Compound, Space group, Case, Theory, Remark, Result
MgMn2Sn2O5, Cm, -, r²SCAN, not the ground state; doubtful: it includes the strain energy of another functional's geometry, E_form -1.75 eV/atom
RaP2O6, P-31m, -, HSE06, -, calculated E_gap 6.01 eV
Ga5Al3As8, R3m, +1% uniaxial strain along [11-20], GFN1-xTB (tight binding), -, ΔE vs. the undeformed cell 0.531 meV/atom; stress along the uniaxial loading direction (positive for tension) 0.741 GPa
Ga4N2AsSb, P-4m2, -, r²SCAN, -, n(193 nm) 1.862; 193 nm extinction coefficient 2.470
Au3Ni4In2, C2/m, +1% biaxial strain in the (001) plane, r²SCAN, -, unit-cell edge length a 8.106 Å; b 4.144 Å; lattice constant c 8.124 Å; theoretical density 13.02 g/cm^3; mean nearest-neighbor separation 2.638 Å; shortest center-to-vertex distance in the In coordination polyhedron 2.615 Å
MoPd3Te2Se6, P1, -, PET-OMAD-S (machine-learned potential), -, E_form -0.30 eV/atom
CuSnF6, P-31c, -, r2SCAN+rVV10, "doubtful: the average over energy may be far from the value at the Fermi level itself, and can even change the other way", DOS within ~0.4 eV of E_F 0.332 states/eV per atom
C18H14O2Se2, P-1, (001)-plane biaxial strain: +1.5%, rVV10, -, V/N 10.8 Å³/atom